Task: estimate the LDA result for Rh replacing Sn in rock salt tin selenide (1/27 substitution) (remark: doubtful).
Answer: net spin moment of the cell 1.014 μB and largest spin moment on one atom 0.548 μB

Q: What does HSE03 give for a (110)-oriented Mn<sub>2</sub>GaGe surface (space group I4mm, No. 107) (thickness t = 7.7 Å)?
A: The calculated band gap is 0.00 eV.

Q: What does r2SCAN give for Mg<sub>2</sub>InBi (space group Pmmn, No. 59)?
A: The volume is 25.1 Å³ per atom.

Q: What does vdW-DF2 give for a neutral Ag vacancy (13-fold site) in Ag<sub>2</sub>Sn (space group P-62m, No. 189) (27-atom host supercell)?
A: The density of states within about 0.4 eV of the Fermi level is 0.327 states/eV per atom.

Task: estimate the PBEsol result for Mo<sub>2</sub>MnV<sub>2</sub>Co (space group C2/m, No. 12).
Answer: longitudinal speed of sound in a polycrystal 6.649 km/s, transverse speed of sound in a polycrystal 3.315 km/s and elastic Debye temperature 474.1 K

Task: estimate the r²SCAN+rVV10 result for a (11-20)-oriented RbMgCrF<sub>6</sub> surface (space group P312, No. 149) (thickness t = 7.8 Å).
Answer: net magnetic moment 0.33 μB per atom

Q: What does GW (G₀W₀@r²SCAN) give for B substituting for C (2-fold site) in K3CuC4N4 (space group R3c) (1 in 8)?
A: The calculated widest gap near the Fermi level is 3.498 eV and the calculated gap between filled and empty levels is 2.863 eV.

Q: What does PET-OMAD-S (machine-learned potential) give for CdBe2SeS2 (space group Cc)?
A: The shear modulus (Hill average) is 38.51 GPa, the Young's modulus (Hill average) is 98.44 GPa, the highest zone-centre vibration of the computed cell is 546.1 cm⁻¹, the energy of mixing from CdBe2S3 and CdBe2Se3 in the Cc structure is 15.01 meV/atom, the Poisson's ratio (Hill average) is 0.278 and the longitudinal speed of sound in a polycrystal is 5.450 km/s.

Task: estimate the r²SCAN+SOC result for La substituting for Ti in δ′-Ti2N (space group I41/amd) (1 in 20) (remark: doubtful: it includes the strain energy of another functional's geometry).
Answer: substitution energy 3.43 eV

Q: What does SevenNet-l3i5 (machine-learned potential) give for Ag replacing Li (next to 4 Li and 4 Ni) in Li<sub>2</sub>NiIn (space group F-43m, No. 216) (1/16 substitution)?
A: The substitution energy is 0.09 eV.

Task: estimate the PBEsol result for ZnCu₂GeS₂TeSe (space group P1, #1).
Answer: volume 20.9 Å³ per atom

Task: estimate the r2SCAN result for a neutral Mn-on-Ge antisite in Mn6BGe2 (space group P31m) (27-atom cell, from the pure elements).
Answer: formation energy 2.13 eV

Q: What does HSE06 give for SrSn<sub>5</sub>Te<sub>6</sub> (space group C2/m, No. 12)?
A: The calculated band gap is 0.76 eV.

Task: estimate the GW (G₀W₀@r²SCAN) result for a neutral Tl vacancy (site 2 of 2) in SrTl<sub>2</sub>SnCl<sub>6</sub> (space group R3, No. 146) (30-atom host supercell).
Answer: calculated widest gap near the Fermi level 2.367 eV and calculated gap between filled and empty levels 1.986 eV

Task: estimate the HSEsol result for NbCoP (space group Pnma).
Answer: density of states within about 0.4 eV of the Fermi level 0.495 states/eV per atom

Task: estimate the r2SCAN result for a (10-11)-oriented V<sub>2</sub>Pd<sub>2</sub>C surface (space group R-3m, No. 166) (thickness t = 9.8 Å).
Answer: work function 4.29 eV

Q: What does r2SCAN give for CaLa<sub>4</sub>Zn<sub>5</sub> (space group P4/mmm, No. 123)?
A: The density of states within about 0.2 eV of the Fermi level is 0.870 states/eV per atom.

Q: What does HSE06 give for Zn replacing Ag (next to 3 Ag, 12 Au and 1 Sr) in SrAu<sub>8</sub>Ag<sub>3</sub> (space group Cm, No. 8) (1/9 substitution)?
A: The density of states within about 0.4 eV of the Fermi level is 0.220 states/eV per atom.

Task: estimate the r2SCAN result for a neutral Ga-on-N antisite in Sc4InGaN2 (space group P-6m2) (32-atom cell).
Answer: density of states within about 0.4 eV of the Fermi level 0.510 states/eV per atom

Task: estimate the HSE06 result for BaMg<sub>2</sub>FeH<sub>8</sub> (space group P-3m1, No. 164).
Answer: calculated widest gap near the Fermi level 3.555 eV and calculated gap between filled and empty levels 3.555 eV

Q: What does r2SCAN give for BaSr<sub>3</sub>Si<sub>6</sub> (space group Amm2, No. 38)?
A: The volume is 25.4 Å³ per atom.

Task: estimate the r2SCAN result for Cl replacing P in wurtzite boron phosphide (space group P6<sub>3</sub>mc, No. 186) (1/36 substitution).
Answer: substitution energy 4.96 eV

Q: What does rVV10 give for a sheet of TiSnSSe<sub>3</sub> (space group Cm, No. 8) (layer number N = 1)?
A: The cleavage energy is 0.37 J/m².

Task: estimate the TM result for V<sub>4</sub>CrCo (space group P4/mmm, No. 123).
Answer: density of states within about 0.4 eV of the Fermi level 1.060 states/eV per atom

Q: What does HSE06 give for a neutral La vacancy (14-fold site) in La3Ir4P4 (space group Immm) (33-atom cell, from the pure elements) (remark: doubtful: it includes the strain energy of another functional's geometry)?
A: The formation energy is 5.27 eV.

Task: estimate the SevenNet-0 (machine-learned potential) result for Nb<sub>2</sub>V<sub>3</sub>Mo<sub>2</sub> (space group R-3m, No. 166) (remark: without LO-TO splitting).
Answer: highest zone-center phonon frequency 216 cm⁻¹

Task: estimate the PET-MAD-S 1.6 (machine-learned potential) result for a neutral Ag-on-P antisite (site 1 of 3) in Sr<sub>2</sub>AgCu<sub>3</sub>P<sub>4</sub> (space group P-4m2, No. 115) (30-atom supercell, referenced to the pure elements).
Answer: formation energy 0.22 eV

Task: estimate the HSE06 result for Cs<sub>2</sub>Fe<sub>4</sub>Sb<sub>3</sub>P (space group Amm2, No. 38).
Answer: net magnetic moment 1.00 μB per atom

Task: estimate the DD-r²SCANH result for Cd replacing Ge (site 1 of 2) in GeS<sub>2</sub> (germanium disulfide) (space group Fdd2, No. 43) (1/12 substitution).
Answer: calculated widest gap near the Fermi level 3.886 eV and calculated gap between filled and empty levels 3.886 eV
When undoped GeS2 (phase not stated) is measured, the band gap is 3.4 eV.

Task: estimate the optPBE-vdW result for a (010)-oriented BaAgSbSe<sub>3</sub> surface (space group P2<sub>1</sub>/m, No. 11) (thickness t = 12.7 Å).
Answer: electron affinity 3.56 eV

Q: What does AM05 give for Co<sub>5</sub>Ga (space group C2/m, No. 12)?
A: The net magnetic moment is 1.19 μB per atom.

Task: estimate the HISS+SOC result for a (010)-oriented YScTe<sub>3</sub> surface (space group P2<sub>1</sub>/m, No. 11) (thickness t = 6.3 Å).
Answer: calculated band gap 1.63 eV